First-principles data

Crystal & System & Method & Remark & Median permeation activation energy E_P (5 cells, maximum along the most favorable pathway through the glass, measured from the free gas) [eV] & ZPE-corrected permeation barrier (highest point on the lowest-barrier path through the glass, relative to the free gas, median of 5 cells) [eV] & Migration barrier from the lowest-energy site to the highest saddle point on the most favorable path through the glass, median across 5 simulation cells [eV] & E_diff incl. ZPE (top of easiest path through the glass vs. lowest site, median of 5 cells) [eV] \\
\hline
glassy Al₂O₃ & one N2 molecule & r2SCAN+rVV10 & not checked against measurements; a learned potential made the glass; for the intact gas, which may also react with the glass; in some cells a lower path may be missing, or the gas is partly an ion, which semilocal DFT favours, or one of the path's saddles is unconfirmed, so the barrier may be too low, or the gas only turns or shifts at the saddle & 5.05 & 5.13 & 4.32 & 4.33 \\